Calculated properties

With HSE06 (partly with r²SCAN force constants) + T-matrix and Boltzmann transport, we obtain for Cuᵢ in 3C-CSi (q = +1, no scattering by free electrons or holes) (remark: the same calculation in r2SCAN missed its lab check on dopants that give free carriers; the defect's scattering is probably a little low; may not be converged in the phonon mesh; rough, as it's largely extrapolated to long waves) a lattice thermal conductivity at 300 K for a defect concentration of 1 × 10²¹ cm⁻³ of 83.7 W/m·K. Calculations on Zr_In in GaInO₄Zn (space group No. 160) (orientationally averaged, ordered configuration, 1×10²⁰ cm⁻³ defects in the +1 charge state, without scattering by free carriers) with r²SCAN + T-matrix and Boltzmann transport (remark: this method missed its lab check on dopants that give free carriers; the change in the bonds probably reaches beyond the atoms calculated; the real, disordered material conducts heat much less well) yield a phonon thermal conductivity at 300 K with the defect's mass mismatch but unchanged force constants of 24.5 W/m·K.